First-principles data

According to HSE, lead tantalum oxide (PbTa2O6) in P-31m has a calculated smallest valence-to-conduction band separation at the same k-point of 4.42 eV.
According to r²SCAN, sodium strontium gold sulfide (NaSr4AuS4) in Cmcm has a magnetic moment of 0.00 μB per atom.